First-principles data

r2SCAN predicts that Co in the Σ5 (001) twist grain boundary of FCC Cu (areal solute density 1/0.64 nm⁻²) (remark: not checked against measurements) has a free-surface segregation energy from a substitutional site in bulk Cu (negative if bound) (solute at its most stable site on either fracture surface) of 0.03 eV.
r2SCAN predicts that F at the coincidence interface of Cu(111) with O-terminated α-quartz SiO2(0001) (one solute atom per 0.66 nm², matched at 4:1 surface cells, rotated by 0°, SiO2 strained by 2.8% and 2.8%) (remark: not checked against measurements; an idealized interface, with no sites tried inside the SiO2; the fracture surfaces are metastable; the conductor would break within itself first; the bare oxygen-rich face may have a lower form) has a free-surface segregation energy from a substitutional site in bulk Cu (negative if bound) (solute on the Cu fracture surface) of -3.03 eV.